[HSE06 on r2SCAN geometries] InN in P63mc, I2 stacking fault on (0001), under 2% tensile biaxial strain in the plane: change in electron potential energy across the fault in the direction of the cation face = -0.316 eV
[LDA on r2SCAN geometries] AlSb in F-43m, #216, (111) ISF: change in electron potential energy across the fault in the direction of the cation face = 0.007 eV
[HSE06 on r2SCAN geometries] GaP in F-43m, #216, coherent twin interface on the (111) plane, twin related by rotation about the plane normal, not by reflection: change in electron potential energy across the fault in the direction of the cation face = 0.000 eV
[HSE06 on r2SCAN geometries] CdS in P63mc, #186, intrinsic I_1 fault on the (0001) plane, 2% biaxial compressive strain in the plane: change in electron potential energy across the fault in the direction of the cation face = -0.026 eV